Computed values

With PBEsol, we obtain for RbVOCl4 in C2 an energy of formation of -1.7 eV/atom.

Calculations on monoclinic CaZnSi in C2/m, #12 (fixed CaZnAl cell) with r2SCAN+SOC yield a density of states within about 0.2 eV of the Fermi level of 0.258 states/eV per atom.

With HSE06, we obtain for PdPtAu2Cu2In2 in C222 a theoretical band gap of 0.0 eV.

Calculations on trigonal AgInTe2 in P3m1, #156 with PBEsol (remark: doubtful) yield a mean Fermi velocity of 2.973 10⁵ m/s.